First-principles data

crystal  symmetry  case  functional  remark  result  observed
Cs2SrRuO6  Fm-3m  -  WC  -  electron effective mass m* 0.77 mₑ  -
LaIrZn  P-6m2  -  HSE06 hybrid DFT  doubtful: it includes the strain energy of another functional's geometry  formation enthalpy -0.58 eV/atom  -
Cs2HfCl4Br2  I4/mmm  -  DFT (PBEsol)  doubtful  hole effective mass (harmonic mean over directions) 1.423 mₑ  -
Ge3Si5C8  P3m1  -  HSE06 hybrid DFT  -  calculated VBM–CBM gap 2.31 eV  -
NbW2C2N  Amm2  -  DFT-LDA  -  density of states within about 0.2 eV of the Fermi energy 0.144 states/eV per atom  -
CsLi2BiBr6  R-3  +1% biaxial strain in the (10-10) plane, other dimensions held  r2SCAN meta-GGA  -  low-frequency dielectric constant 9.7  -
SrLi2Te2  I4/mmm  -  DFT (PBEsol)  -  bulk modulus 34 GPa  -
Ca2CN2BrI  Cm  -  DD-r²SCANH  -  calculated VBM–CBM gap 6.19 eV  -
SrCdAsI  R-3m  -2% biaxial strain in the (0001) plane  HSE06+D3(BJ)  without LO-TO splitting  highest Γ-point phonon frequency 198 cm^-1  -
MoSnO4  P213  +3% biaxial strain in the (001) plane  PET-OMat-S (machine-learned potential)  -  E(ε) − E(0) 1.656 meV atom⁻¹; average in-plane stress (tensile positive) 0.422 GPa  -
Zn5OSe4  I-4m2  -  DFT (PBEsol)  -  formation enthalpy -0.75 eV/atom  -
BaCaO2  P4/mmm  -  AFQMC  -  cohesive energy Ec 5.098 eV/atom  -
In3Ga2Al2Sb7  R3m  -  HSE06 hybrid DFT  -  calculated VBM–CBM gap 0.56 eV  -
MoRhCu4  F-43m  -  DFT (PBEsol)  -  ħω_p (directional average) 3.702 eV; direction-averaged ρλ 10.88 10⁻¹⁶ Ω m²; ν_VRH 0.318; aggregate compressional wave velocity VP 5.770 km s⁻¹; polycrystalline transverse sound velocity 2.979 km s⁻¹; θD from elastic constants 431.6 K  -
Ca2CdTeO6  R3  -  r2SCAN meta-GGA  -  theoretical density 5.236 g/cm3; average nearest-neighbor distance 2.039 Å; lattice parameter a 5.672 Å; unit cell dimension c 14.21 Å; ⟨dNN⟩ (Ca site, 6-fold coordination) 2.400 Å  -
MgPtO3  Cmcm  -  DFT (PBEsol)  doubtful  hole effective mass (harmonic mean over directions) 1.785 mₑ  -
Al3P2As  Imm2  -  DFT (PBEsol)  doubtful  electron effective mass m* 0.31 mₑ  -
Ca2VO4  Fd-3m  -  r2SCAN meta-GGA  -  atomic volume 13.2 Å^3/atom  -
ZrSnSe2Te2  C2/m  -  DFT (PBEsol)  -  theoretical density 6.148 g/cm3; average nearest-neighbor distance 2.795 Å; lattice parameter a 14.12 Å; lattice constant b 3.840 Å; unit cell dimension c 7.118 Å; interaxial angle β in the conventional cell 119.3 degrees  -
SrLaAg2Bi2  P-3m1  -  DFT (PBEsol)  -  c33 45.10 GPa; c44 27.01 GPa; ν_VRH 0.288; aggregate compressional wave velocity VP 3.054 km s⁻¹; polycrystalline transverse sound velocity 1.666 km s⁻¹; θD from elastic constants 181.8 K  -
RbFeTe2  C2/c  -  r²SCAN0  -  highest spin moment of any atom 3.742 Bohr magnetons  -
B2PAs  P-4m2  +1.5% biaxial strain in the (100) plane, other dimensions held  HSE06 hybrid DFT  -  average nearest-neighbor distance 2.012 Å; smallest first-neighbour distance of arsenic 2.060 Å; longest As–X distance (X = first-shell neighbor) 2.072 Å  -
TiPtSe3Te  P3m1  -  vdW-DF2  -  atomic volume 26.4 Å^3/atom  -
C54 TiSi2  Fddd  +1.2% uniaxial strain along [001]  r²SCAN+rVV10  -  density of states within about 0.2 eV of the Fermi energy 0.353 states/eV per atom; ħω_p (directional average) 5.320 eV; direction-averaged ρλ 11.93 10⁻¹⁶ Ω m²; uniaxial normal stress (compression negative) 4.669 GPa  unstrained TiSi2 (Fddd): plasma energy = 4.2 eV (optical)